Computed values

At the r2SCAN+D3(BJ)-ATM level, a neutral Ca vacancy in CaZnO2 [Pnma] (32-atom cell) shows a net μ_spin per cell of 2 Bohr magnetons and a largest atomic spin magnetic moment of 0.178 Bohr magnetons.
According to DFT (r2SCAN), a neutral I vacancy (site 2 of 5) in Cs2Hg3I8 [Cm] (26-atom cell) has a net μ_spin per cell of 1 Bohr magnetons and a largest atomic spin magnetic moment of 0.278 Bohr magnetons.
At the HLE16 level, S on the F site (site 1 of 2) in Cd₄OF₆ [P4₂/nmc, #137] (1 in 24) shows a net μ_spin per cell of 0.998 Bohr magnetons and a largest atomic spin magnetic moment of 0.541 Bohr magnetons.
According to DFT (LDA), a neutral Sn-on-Cu antisite in a sheet of Cu2SnBr6 (36-atom cell) (remark: doubtful) has a net μ_spin per cell of 0.000 Bohr magnetons and a largest atomic spin magnetic moment of 0.000 Bohr magnetons.
According to TASK, Sb on the Se site (site 1 of 3) in ordered CdSe₀.₇₅Te₀.₂₅ [Pc, #7] (1 in 12) (remark: doubtful) has a net μ_spin per cell of 0.999 Bohr magnetons.
According to hybrid DFT (HSE06), neutral Li in an interstitial position in Ti₃Cu₂O₈ [C2/m, #12] (26-atom cell) (remark: not the ground state) has a net μ_spin per cell of 3 Bohr magnetons.
According to optPBE-vdW, As on the O site in rock-salt SrO [Fm3̄m, #225] (1 in 16) (remark: doubtful) has a net μ_spin per cell of 0.999 Bohr magnetons.
According to DFT (r2SCAN), Co on the Cr site in CrScNa₂Se₄ [P2/m, #10] (1 in 4) has a net μ_spin per cell of 11 Bohr magnetons and a largest atomic spin magnetic moment of 3.091 Bohr magnetons.